Computed values

scalar-relativistic ωB97M-V predicts that a single gas-phase pair of neutral Re and Tl atoms (lowest electronic state found, relative to the separated-atom limit) (remark: not checked against measurements) has an energy relative to the separated atoms at R = 0.45 Å of 7972.8 eV, an energy relative to the separated atoms at R = 0.5 Å of 5540.3 eV, an energy relative to the separated atoms at R = 0.6 Å of 2856.6 eV, an energy relative to the separated atoms at R = 0.7 Å of 1590.3 eV, an energy relative to the separated atoms at R = 0.8 Å of 925.2 eV and an energy relative to the separated atoms at R = 0.9 Å of 557.0 eV.